Simulation summary

double perovskite Sr2ZnUO6; Boltzmann equation in r2SCAN; fraction of the phonon thermal conductivity carried by interband tunneling at 300 K (r2SCAN BTE) 20.81 %; lattice thermal conductivity anisotropy ratio κ_max/κ_min at 300 K (BTE, r2SCAN) 1.16; lattice thermal conductivity along the least conductive direction at 300 K (BTE, r2SCAN) 2.38 W m⁻¹ K⁻¹; mean relative phonon linewidth at 300 K (r2SCAN) 4.4 %; average lattice thermal conductivity at 300 K (r2SCAN) 2.57 W m⁻¹ K⁻¹